| compound | case | method | TS Bader partial charge on the reacting Zn atom [e] | TS Bader partial charge on the reacting O atom [e] | TS Bader partial charge on the reacting C atom [e] | TS Bader partial charge on the reacting Cl atom [e] |
|---|---|---|---|---|---|---|
| wurtzite-type ZnO(10-10), clean surface | ligand transfer O* + CCl4 → O-CCl3* + Cl*, which hands Cl to a top Zn atom (originally bonded to 3 O), cell area 1.34 nm² | r2SCAN+rVV10 | 1.27 | -1.25 | 0.48 | -0.58 |